TaIr4Ge (C222) by r²SCAN -> density 18.59 g/cm³, cohesive energy 7.22 eV/atom, states at Fermi level 0.327 per eV per atom